Computed values

ZrPd3Au2 in Cmmm, +2% biaxial strain in the (001) plane; r²SCAN; longest distance from Pd to its first shell of neighbours 3.040 Å; strain normal to the (001) plane -2.351 %
YVS4 in I41/a; HSE; lowest optical phonon at the zone centre (negative if imaginary) 70.98 cm⁻¹
n = 3 Ruddlesden–Popper Sr4Ti3O10, -1% biaxial strain in the (001) plane; AM05; volume 12.4 Å³/atom
GaSiCN in P3m1; PET-OMat-S (machine-learned potential); volume 11.0 Å³/atom
In4NAs3 in Pmm2; r2SCAN+D3(BJ); density of states within about 0.2 eV of the Fermi level 0.030 states/eV per atom
AsP5 in Cm; PET-MAD-S 1.6+D3(BJ) (machine-learned potential); volume 20.3 Å³/atom
MnBeZn2O4 in I-42m; WC; net moment 0.62 μB/atom
PdSn in P63/mmc; PBEsol+DMFT; computed band gap 0.00 eV; vs expt.: PdSn (B31, Pnma): band gap = 0 eV (a metal, no gap)
ordered In0.75Al0.25P0.5As0.5 in Pmm2; HSE; computed smallest direct gap 1.275 eV
BaMgCu2 in R3m; SevenNet-l3i5 (machine-learned potential); lowest optical phonon at the zone centre (negative if imaginary) 59.21 cm⁻¹
MgCdZnSe3 in Imm2; r2SCAN+D4; mean electronic relative permittivity 5.593; long-wavelength refractive index (mean over directions) 2.365
inverse Heusler Fe2NiSi; GGA-PBEsol; energy of formation -0.34 eV/atom